Computed values

hydroxylated (101) surface of α-cristobalite SiO2, 4.9 OH nm⁻², all single silanols, reaction O-H* + CoCl2(tmeda) → O-CoCl(tmeda)* + HCl (first ligand exchange; tmeda = tetramethylethylenediamine), 1.63 nm² simulation cell | r²SCAN+rVV10 (remark: this method missed its lab check on barriers; the saddle may be that of another motion) | Ea from the adsorbed state 1.05 eV | energy of the transition state above the separated reactants -0.21 eV | ΔE‡_rev (adsorbed products) 0.07 eV | Ea,overall incl. desorption (largest energy increase from any state to a later one) 1.20 eV